[r2SCAN+U+rVV10] CuO8Sr4 [Cc]: maximum local moment m_max = 0.57 μ_B, volume magnetization μ0M = 0.00 T, energy of the lowest non-ferromagnetic order relative to the ferromagnetic state = -144 meV per magnetic atom
[r2SCAN+rVV10] Sm2(O2)(SeO3)2·2H2O [P2_1/c], (011) slab: surface energy per unit area = 0.56 J/m²
[HSE06] Ca9La2O12 [P-3m1]: ρ = 3.92 g/cm^3, decomposition energy ΔEd (compound minus competing phases) = 111 meV per atom
[rev-vdW-DF2] I2Zr [P6_3/mmc]: formation energy = -0.91 eV per atom [experimental value: I2Zr (phase not stated): formation enthalpy -259 kJ/mol (298 K)]
[r²SCAN] BLiO5Te [P2_1/c]: calculated electronic band gap = 3.07 eV
[HSE06] MgMnO3 [C2/m]: calculated electronic band gap = 2.91 eV
[r2SCAN+U] AuCoMn2O6 [C2/m]: calculated smallest direct band-gap energy Eg,dir = 1.53 eV
[a calculation of effective masses (r2SCAN on HSE06's structure, without spin-orbit coupling)] CdO4Sb2 [P4_2/mbc]: conduction-band density of states effective mass = 0.91 m_0, m*_DOS,h = 5.37 m_0, mean hole effective mass mh* = 1.82 m_0, minimum CB to CB+1 separation ΔE_min around the CBM = 0.20 eV, electron effective mass in the lightest direction = 0.95 m_0, electron effective mass in the heaviest direction = 0.96 m_0
[PBEsol] Ni2TaSi [P63/mmc], (11-21) surface, no spin: work function = 4.58 eV
[G0W0@r2SCAN (with r2SCAN's spin-orbit coupling added)] Mg2SnSe2I2 [R-3m]: calculated lowest direct energy gap at the G0W0 level including spin–orbit interaction = 2.15 eV, calculated difference between the direct and fundamental band gaps (G0W0+SOC) = 0.02 eV
[r²SCAN] Ta3Ga2N [P4132]: bulk modulus B = 228 GPa
[G0W0@r2SCAN] As3CaCs3MgZn [Aem2]: calculated electronic energy gap Eg in the G0W0 approximation = 2.13 eV